Computed values

HZO (HfZrO4) in Pc, #7, Sc–Y defect pair (Sc_{Hf}–Y_{Zr}), ordered phase of the alloy, minimum-energy defect configuration at each q | HSE06 (remark: the pair may not be bound; not checked against measurements) | (0/2-) charge transition level above the VBM: 1.07 eV | pressure coefficient of the (0/-2) charge transition level with respect to the valence band edge: -9 meV/GPa | pressure coefficient of E_C − ε(0/-2): 20 meV/GPa
4H-silicon carbide in P63mc, #186, Mg–P defect pair (Mg_{Si}–P_{C}), on the quasi-cubic site of C and the quasi-cubic site of Si, net spin 2 μB at charge +1 and 1 μB at charge 0 | DD-r2SCAN (remark: the spin is unsure) | (+/0) charge transition level above the VBM: 0.60 eV | (+/0) charge transition level below the CBM: 2.90 eV